Calculated properties

Q: What does HSE06 give for a (110)-oriented MgFeRhPt surface in F-43m (slab thickness = 4.3 Å)?
A: The density of states within about 0.2 eV of the Fermi level is 0.358 states/eV per atom, the spin polarisation near the Fermi level is -43.77 % and the largest spin moment on one atom is 3.717 μB.

Q: What does r2SCAN+D3(BJ) give for a two-dimensional crystal of BiSb3S3Te3 in Pm (number of layers: 1) (remark: doubtful)?
A: The ionization energy is 5.37 eV.